Within PBEsol, a (110) thin film of Au (ca. 9 Å thick, outermost gold exchanged for copper) (remark: doubtful) is found to have an out-of-plane distance between the outermost atoms of 6.385 angstrom and a d_NN between a substituted site and the rest of the film of 2.532 angstrom.